When an O atom (bonded to 1 In and 3 Zn; 3.07 Å from the defect) at an O vacancy (charge 0; the missing O was bonded to 1 In, 1 Ga and 2 Zn; nearest metals Ga at 1.5 Å, In at 2.0 Å, Zn at 2.1 Å, Zn at 2.8 Å and Zn at 2.9 Å) in a-In–Ga–Zn–O with cation ratio In:Ga:Zn = 5:1:6 is calculated with LAK on r2SCAN geometries (remark: such values missed their lab check; a learned potential made the glass), the ¹⁷O NMR quadrupolar coupling parameter C_Q is 2.25 MHz.
We ran LAK on r2SCAN geometries on an O atom (bonded to 2 Ga and 2 Zn at 1.88 to 2.08 Å) in low-density amorphous InGaZnO4 (5.24 g/cm³) (defect-free, melt-quenched sample 8) (remark: such values missed their lab check; a learned potential made the glass) and found that its ¹⁷O NMR quadrupolar coupling parameter C_Q is -2.68 MHz.
We ran r2SCAN on an O atom (bonded to 2 In and 1 Zn; 3.58 Å from the defect) at an O vacancy holding one H (charge +1; as H on metal; the missing O was bonded to 3 In; nearest metals In at 1.8 Å, In at 2.1 Å, In at 3.5 Å, In at 3.6 Å and In at 3.6 Å) in non-crystalline In-Zn oxide of metal composition In:Zn = 2:1 (remark: such values missed their lab check; a learned potential made the glass; includes a lasting rearrangement of the glass) and found that its ¹⁷O NMR quadrupolar coupling parameter C_Q is 5.21 MHz and its EFG tensor asymmetry is 0.43.
We ran HSE06 on r2SCAN geometries on an O atom (bonded to 1 In and 2 Ga; 3.74 Å from the defect) at interstitial H (charge -1; as H on metal; nearest metals Ga at 1.8 Å, In at 1.9 Å, Ga at 2.8 Å, In at 3.1 Å and In at 3.3 Å) in a-In–Ga–Zn–O with cation ratio In:Ga:Zn = 2:2:1 (remark: such values missed their lab check; a learned potential made the glass; usually not the lowest form at this charge) and found that its ¹⁷O NMR quadrupolar coupling parameter C_Q is 5.80 MHz.
We ran HSE06 on r2SCAN geometries on an O atom (bonded to 2 In and 1 Ga; 3.14 Å from the defect) at interstitial H (charge -1; as a hydroxyl; nearest metals Ga at 2.4 Å, In at 2.5 Å, In at 2.6 Å, Zn at 2.7 Å and In at 3.0 Å) in a-In–Ga–Zn–O with cation ratio In:Ga:Zn = 2:1:1 (remark: such values missed their lab check; a learned potential made the glass; it may ionize in a larger cell; metals trap two of the electrons, and in HSE06 such forms are almost never as stable as charge +1) and found that its ¹⁷O NMR quadrupolar coupling parameter C_Q is 5.40 MHz.
When an O atom (bonded to 1 In and 2 Ga; 3.93 Å from the defect) at an O vacancy holding two H (charge 0; as two H on metals; the missing O was bonded to 3 In; nearest metals In at 1.9 Å, In at 2.2 Å, In at 2.3 Å, Zn at 2.9 Å and Zn at 3.2 Å) in a-In–Ga–Zn–O with cation ratio In:Ga:Zn = 4:2:3 is calculated with r2SCAN (remark: such values missed their lab check; a learned potential made the glass), the ¹⁷O NMR quadrupolar coupling parameter C_Q is 5.37 MHz and the EFG tensor asymmetry is 0.20.
We ran HSE06 on r2SCAN geometries on an O atom (bonded to 1 In and 3 Zn; to 1 In, 1 Ga and 2 Zn without the defect; 3.84 Å from the defect) at an O vacancy (charge 0; the missing O was bonded to 1 In, 1 Ga and 2 Zn; nearest metals Zn at 1.7 Å, In at 1.7 Å, Ga at 2.0 Å, Zn at 2.4 Å and Zn at 3.5 Å) in a-In–Ga–Zn–O with cation ratio In:Ga:Zn = 2:1:3 (remark: such values missed their lab check; a learned potential made the glass; it may ionize in a larger cell; includes a lasting rearrangement of the glass; the sign means little, as η is near 1) and found that its ¹⁷O NMR quadrupolar coupling parameter C_Q is 1.54 MHz.
We ran r2SCAN on an O atom (bonded to 1 Ga and 3 Zn; 2.64 Å from the defect) at an O vacancy holding one H (charge +1; as H on metal; the missing O was bonded to 2 Ga and 2 Zn; nearest metals Ga at 1.8 Å, Zn at 2.0 Å, Ga at 2.5 Å, Zn at 2.7 Å and Zn at 2.9 Å) in amorphous Ga-Zn oxide (Ga:Zn = 1:1) (remark: such values missed their lab check; a learned potential made the glass) and found that its ¹⁷O NMR quadrupolar coupling parameter C_Q is 3.06 MHz and its EFG tensor asymmetry is 0.05.